First-principles data

PBEsol ΔSCF on r²SCAN+rVV10 geometries run on hydroxylated monoclinic HfO2(-111), with 2.3 terminal OH and 2.3 bridging OH per nm², surface Hf atom (bonded to 6 O, and to Cl of the adsorbate; 1.8 Å below the adsorbate-free surface's top heavy atom) beside the adsorbed product of the step O-H* + VOCl3 → O-VOCl2* + HCl, coverage 0.76 per nm² (remark: its lab check passed, but had no case like this; its calibration, in a metal, may not carry over; the product may have lower forms; less sure for a transition metal in a compound) finished: Hf 4f7/2 binding energy (referenced to the vacuum level of the adsorbate-free surface, calibrated to one measured line) = 21.04 eV